DFT results

Crystal, Case, Theory, Remark, Result
gas-phase reaction Co(tmeda)Cl2 + SiH(CH3)3 → CoH(tmeda)Cl + SiCl(CH3)3, tmeda: tetramethylethylenediamine, ωB97X-D3(BJ), -, "ΔS≠ at 298 K and 1 bar, quartet spin surface, from separated reactants -185.8 J/(mol K); ZPE(TS) − ZPE(reactants), quartet path, reactants at infinite separation 2.9 kJ mol⁻¹"
the gas-phase protolysis RhF5I + HI → RhF4I2 + HF, -, ωB97X-D3(BJ), spin-contaminated; a ground state's spin is unsure, "ΔS≠ at 298 K and 1 bar, quartet spin surface, from separated reactants -128.6 J/(mol K); ZPE(TS) − ZPE(reactants), quartet path, reactants at infinite separation -0.1 kJ mol⁻¹"
gas-phase protolysis MoO2(acac)2 + N2H4 → MoO2(NH2NH)(acac) + Hacac, "Hacac: acetylacetone (enol), acac: acetylacetonate", ωB97X-D3(BJ), -, entropy change from separated reactants to the transition state on the singlet potential energy surface at 298 K and 1 bar -179.0 J/(mol K); zero-point energy of the singlet transition state relative to the separated reactants 1.1 kJ mol⁻¹
gas-phase protolysis of the aluminum complex Al(N(CH3)2)3 by N2H4 to give Al(N(CH3)2)2(NH2NH) + HN(CH3)2, -, ωB97X-D3(BJ), -, entropy change from separated reactants to the transition state on the singlet potential energy surface at 298 K and 1 bar -160.4 J/(mol K); zero-point energy of the singlet transition state relative to the separated reactants -5.7 kJ mol⁻¹
gas-phase ligand exchange SiH(CH3)3 + Si(CH3)3(N(CH3)2) → SiH(CH3)2(N(CH3)2) + Si(CH3)4, -, ωB97X-D3(BJ), -, entropy change from separated reactants to the transition state on the singlet potential energy surface at 298 K and 1 bar -228.0 J/(mol K); zero-point energy of the singlet transition state relative to the separated reactants 16.0 kJ mol⁻¹
gas-phase reaction Mo(MeCp)(CO)(NO) + SiF(OH)(OSiH3)2 → MoH(OSiF(OSiH3)2)(MeCp)(CO)(NO), second reactant: a molecular model of a silanol beside a fluoride; surface modeled: silica, ωB97X-D3(BJ), -, entropy change from separated reactants to the transition state on the singlet potential energy surface at 298 K and 1 bar -228.5 J/(mol K); zero-point energy of the singlet transition state relative to the separated reactants -4.4 kJ mol⁻¹
gas-phase protolysis Ru(CH3)Cp(CO)2 + CH3OH → Ru(CH3O)(CH3)(CO)2 + CpH, -, ωB97X-D3(BJ), -, entropy change from separated reactants to the transition state on the singlet potential energy surface at 298 K and 1 bar -158.3 J/(mol K); zero-point energy of the singlet transition state relative to the separated reactants -8.6 kJ mol⁻¹
gas-phase ligand exchange Pt(acac)2 + AlI3 → Pt(acac)I + Al(acac)I2, acac: acetylacetonate, ωB97X-D3(BJ), -, entropy change from separated reactants to the transition state on the singlet potential energy surface at 298 K and 1 bar -195.4 J/(mol K); zero-point energy of the singlet transition state relative to the separated reactants 1.1 kJ mol⁻¹